Simulation summary

PbTiTa2Se8 (space group Cm), +2.4% biaxial strain in the (001) plane, other dimensions held
functional: DFT (PBEsol)
remark: doubtful: the gap is so narrow that the bands may be crossed or inverted
calculated VBM–CBM gap: 0.05 eV

CaZn$_2$P$_2$ (space group #164), uniaxial strain ε = -3% along [0001]
functional: HSE06@PBE
calculated VBM–CBM gap: 1.33 eV

ThGa$_2$ (space group #141), (001) biaxial strain, ε = +1.6%
functional: DFT (r2SCAN)
calculated VBM–CBM gap: 0.00 eV
measured: unstrained ThGa2 (Cc type, tetragonal, I41/amd): band gap 0 eV (a metal, no gap)

Cd$_3$HgZn$_2$S$_6$ (space group #8)
functional: SCAN
calculated VBM–CBM gap: 1.26 eV